1. isolated Co adatom on Cl-terminated Si(100)-(2×1) (one Cl per dimer atom): HSE06//r2SCAN+rVV10 (remark: the same calculation in r2SCAN+rVV10 missed its lab check on barriers; it lies within the top layers, so is no ordinary adatom; the saddle lies beneath the surface; functionals disagree on its spin) hopping barrier along the easiest diffusion direction 0.760 eV
2. hydroxylated wz-ZnO(0001) (5.6 μ-OH nm⁻²), surface O atom (bonded to 2 H and Zn; donating an H bond to O; 0.7 Å above the adsorbate-free surface's top heavy atom) beside reacted SiH3(NiPr2) (split into C6H16NSi (on O) and H (on Zn)), coverage 0.92 per nm²: r2SCAN ΔSCF on r2SCAN+rVV10 geometries (remark: its lab check passed, but had no case like this; the slab has an unscreened polarization field; other products may be lower) ΔBE_final(O 1s) vs. substrate peak 1.66 eV
3. CuAu-I ordered InGaAs₂ [P-4m2, no. 115], Os replacing Ga, In and Ga in alternate (001) planes (the real alloy is mostly random), charge +1, atom: Ga with 4 As at 2.47 to 2.54 Å, 4.1 Å from the defect: PBEsol ΔSCF on r2SCAN geometries (remark: such values missed their lab check, which had only other elements; one k-point can split like atoms by about 0.3 eV) Ga 2p binding energy shift with respect to the pristine bulk 0.09 eV
4. diffusion of the interstitial N along the coincidence interface of C54 TiSi2(001) with Ta-terminated WC-type TaN(0001), matched at 7:19 surface cells, rotated by 4.2°, TaN strained by -1.2% and -1.8%, with a the shortest axis and c the longest: r2SCAN (remark: this method missed its lab check; an idealized interface; the host has moments that may be an artifact; not relaxed in its magnetic state) [110] migration barrier 2.32 eV, activation energy for in-plane migration normal to [110] 2.32 eV, minimum migration barrier over directions, relative to the bulk value 1.39 eV, migration barrier in the easiest direction minus the bulk's, plus the segregation energy -0.90 eV
5. a-GeS₂, reaction S-S + CH3OH → S-OCH3 + H-S of one molecule with one S-S bond, at one 2.06 Å bond picked as typical, with the attacked S bonded to 1 S and 1 Ge, and the leaving S to 2 S at an angle of 107° to the bond: PBE0-D3(BJ) on r2SCAN+rVV10 geometries (remark: a learned potential made the glass) calculated gamma-point energy gap of the simulation cell before exposure to the molecule 3.29 eV, calculated E_g(Γ) of the cell in the reactant complex 3.29 eV, calculated transition-state band gap at Γ 3.05 eV, calculated E_g(Γ) of the product cell 3.33 eV
6. amorphous Ta₅₀Si₂₀N₃₀ with one Ta atom replaced by V, mean over sites: PBEsol on r2SCAN geometries (remark: not checked against measurements; a learned potential made the glass; sites were chosen for an easy hop of the host's atom) binding energy to a neighboring Ta vacancy (positive = attractive) -0.25 eV, energy barrier for hopping into an adjacent Ta vacancy 1.36 eV, vacancy-assisted diffusion activation energy measured from the Ta self-diffusion value (difference of migration barriers, less the binding to the vacancy) -0.23 eV
7. baddeleyite-type hafnia, La replacing Hf neighboring a Cu interstitial, charge +2: r2SCAN (remark: such values missed their lab check) initial-state shift in O 1s core-electron binding energy (ΔCEBE) from its perfect-crystal value, for a single atom 3.3 Å from the defect center -0.09 eV, initial-state shift in O 1s core-electron binding energy (ΔCEBE) from its perfect-crystal value, for a single atom 3.4 Å from the defect center 0.48 eV, initial-state shift in O 1s core-electron binding energy (ΔCEBE) from its perfect-crystal value, for a single atom 3.5 Å from the defect center 0.63 eV, initial-state shift in O 1s core-electron binding energy (ΔCEBE) from its perfect-crystal value, for a single atom 3.6 Å from the defect center 1.75 eV, initial-state shift in O 1s core-electron binding energy (ΔCEBE) from its perfect-crystal value, for a single atom 3.9 Å from the defect center 0.08 eV, initial-state shift in O 1s core-electron binding energy (ΔCEBE) from its perfect-crystal value, for a single atom 4.2 Å from the defect center 0.03 eV
8. cyclo[CH₂CH₂CH₂CH₂CH₂]* dissociating to cyclo[CH₂CH₂CH₂CH₂CH]* + H* on the θ-phase CuAl₂(101) surface with Al/Cu termination: r2SCAN+rVV10//rev-vdW-DF2 (remark: the same calculation in rev-vdW-DF2 missed its lab check) transition-state energy relative to the adsorbed reactant 1.39 eV, TS energy vs. gas-phase reactant 1.01 eV
9. GaSb (space group F-43m) doped with 2.7×10²⁰ cm⁻³ S occupying 1.56% of the Sb sublattice, periodic array of neutral dopants, at the undoped r2SCAN+rVV10 lattice, no spin-orbit coupling: LAK on r2SCAN geometries (remark: the same calculation in HSE06 missed its lab check) increase in the optical gap ΔE_g,opt (undoped host, rigid bands, equal electron density) 0.387 eV, electron effective mass from the plasma frequency (undoped host, rigid bands, same n) 0.162 m0, ħω_p (unscreened, undoped host in the RBA, equal electron density) 1.53 eV
10. BH₂OC(CF₃)(CHC(CF₃)(O))(a) → BHOC(CF₃)(CHC(CF₃)(O))(a) + H(a) on rhodium(100): rev-vdW-DF2 r(B···H) of the scissile bond in the transition structure 1.73 angstrom, rigid-slab imaginary frequency at the first-order saddle point, given as a positive number 343 cm^-1, Q_ads^TS (Bader, net) -0.74 e
11. titanium mononitride (TiN) [Fm-3m, no. 225], vacancy-assisted In migration, on N's site, paired with a vacancy of N: optB86b-vdW on r2SCAN geometries (remark: not checked against measurements; an upper bound; activation energies built on it missed their lab check) migration energy for three-dimensional diffusion 3.20 eV, highest saddle-point energy for solute jumps, relative to the most stable solute–vacancy pair 1.57 eV
12. ferroelectric orthorhombic (Pca2_1) Hf₀.₅Zr₀.₅O₂(001) sandwiched between short-circuited Si-terminated MoSi₂(001) electrodes, 8 cation planes thick, ordered alloy, tetragonal MoSi2 strained to fit the film, abrupt single-domain model, polarization counted from cubic fluorite: r2SCAN+rVV10 (remark: this method missed its lab check; includes any change in the interface's bonding) Φ_n(P away from electrode) − Φ_n(P toward electrode) -0.96 eV, λ_eff -0.065 angstrom